DFT results

## Ga$_4$As$_3$N (Pm$\bar{3}$m, no. 221)
HSE06 hybrid DFT results
remark: doubtful: it includes the strain energy of another functional's geometry
ΔE$_{mix}$ vs. Fm$\bar{3}$m GaN and Fm$\bar{3}$m GaAs: 397.1 meV per atom